crystal  space group  functional  remark  result
In3O2  R-3m  r2SCAN meta-GGA  -  energy above competing phases 44 meV/atom
hexagonal SrWSiN4  #173  r2SCAN meta-GGA  -  energy above competing phases -17 meV/atom
triclinic V3SbO10  #1  r2SCAN+rVV10  -  energy above competing phases 20 meV/atom
orthorhombic OsIr  #51  r2SCAN meta-GGA  with spin-orbit coupling  energy above competing phases 42 meV/atom
orthorhombic Ir4Si3As  #36  r2SCAN meta-GGA  with spin-orbit coupling  energy above competing phases 53 meV/atom
rhombohedral BaYbFe6Pt2Sb24  #148  r2SCAN meta-GGA  with spin-orbit coupling  energy above competing phases 33 meV/atom
monoclinic Nb3V3O8  #11  r2SCAN+U  -  energy above competing phases 60 meV/atom
Mg3B5C  P-6m2  r2SCAN meta-GGA  -  energy above competing phases 62 meV/atom; states at Fermi level 0.16 per eV per atom